Calculated properties

r2SCAN gives the neutral V_Mg defect in PtNi3Mg2 (space group #166) (Mg-rich growth conditions) a formation energy of 2.3 eV.
r2SCAN gives the neutral V_Cu defect in In2CuPt2Zr3Sb (space group #8) (Cu-rich growth conditions) a formation energy of 2.1 eV.